Simulation summary

## Cd4S3Se4Sn3 (R3m, rhombohedral)
PBEsol results
formation energy from the elements: -0.5 eV/atom

## CoFe14Ni (I4/mmm, tetragonal)
WC results
total magnetic moment per atom: 2.1 μB per atom

## Zn2InSb2 (I4/mmm), +2.4% biaxial strain in the (110) plane
vdW-DF3-opt1 results
average DOS within approximately ±0.2 eV of the Fermi level: 0.339 states/eV per atom
strain energy: 1.271 meV/atom
mean in-plane stress σ_∥ (positive = tensile): 0.743 GPa

## CdF6Hf (P4/mmm, tetragonal), P4/mmm order with 33% unlike pairs
r2SCAN results
optical transition energy (median): 12.20 eV
energy relative to the Fm-3m ordering: 261.5 meV/atom

## Al2TlZr (P4/mmm, tetragonal)
vdW-DF2 results
lowest optical-branch frequency at the BZ center (negative for an imaginary mode): 73.66 cm^-1

## In7Te (Fm-3m, cubic), +0.8% uniaxial strain along [111]
r2SCAN+SOC results
remark: doubtful: the k-mesh, or the interpolation on it, may be too coarse
average DOS within approximately ±0.2 eV of the Fermi level: 0.356 states/eV per atom

## C16H12N2O8PtS4 (P-1, triclinic), at 2 GPa
r2SCAN+rVV10 results
effective mass of electrons: 1.12 m_e

## Ge6Na (Cmcm, orthorhombic)
HSE06 results
average DOS within approximately ±0.4 eV of the Fermi level: 0.267 states/eV per atom

## pentafluorophenylsilver (Cmcm, orthorhombic), +1.12% shear strain between [001] and [100]
HSE06+D3 results
average nearest-neighbor distance: 1.415 Å
shortest F–neighbor distance in the first coordination shell: 1.330 Å
maximum first-shell bond length around fluorine: 1.345 Å

## ordered Ga0.25In0.25Al0.5N (C2/m, monoclinic)
HSE06 results
calculated E_g: 3.4 eV

## FeRuAu2O8 (I-4)
SevenNet-0 (machine-learned potential) results
remark: doubtful: it relaxed to a cell whose proportions differ from the given one's by over 8%
V/N: 12 Å³/atom

## Hf3Pd4Si4 (Immm, orthorhombic)
HSE06 results
V/N: 16 Å³/atom

## ordered Mo0.25W0.75S1.75Te0.25 (P3m1, trigonal)
rev-vdW-DF2 results
formation energy from the elements: -0.8 eV/atom

## IrRe3 (Pm-3m)
r2SCAN results
Hill-averaged shear modulus G_H: 216.8 GPa
aggregate Young's modulus Y (VRH): 551.0 GPa
elastic constant C11: 586.0 GPa
elastic constant C12: 306.8 GPa
elastic constant C44: 291.3 GPa
Poisson's ratio (Voigt–Reuss–Hill average): 0.270

## LaLuSi2 (Amm2)
HSE06 results
calculated E_g: 0.0 eV

## B5N4Sb (Imm2, orthorhombic)
PET-MAD-S 1.6 (machine-learned potential) results
formation energy from the elements: -0.3 eV/atom

## CsHg2GaTe4 (I222), on the lattice of CsHg2InTe4
HSE06 results
calculated smallest valence-to-conduction band gap at the same k-point: 2.114 eV

## LiPo2Y (R-3m, rhombohedral)
r2SCANh results
calculated smallest valence-to-conduction band gap at the same k-point: 2.713 eV

## bismuth nickelate (R3m, rhombohedral), on the lattice of BiFeO3
r2SCAN results
average nearest-neighbor distance: 2.020 Å
mean Ni-site bond distance (CN = 6): 2.033 Å

## Se6Sn2Ti, two-dimensional structure
PBEsol results
VBM depth below vacuum: 5.7 eV

## Ta4HfW5 (P4/mmm)
r2SCAN+rVV10 results
V/N: 17 Å³/atom

## CoMn2Sn3 (Cmmm, orthorhombic)
TASK results
average DOS within approximately ±0.2 eV of the Fermi level: 0.491 states/eV per atom
spin polarization ratio near the Fermi energy: -10.45 %
highest spin moment of any atom: 3.482 Bohr magnetons

## InGa6P4Sb3 (Cm), +0.5% uniaxial strain along [010]
r2SCAN results
calculated smallest valence-to-conduction band gap at the same k-point: 0.400 eV

## Ag5Si3 (C2/m, monoclinic)
HSE06 results
V/N: 17 Å³/atom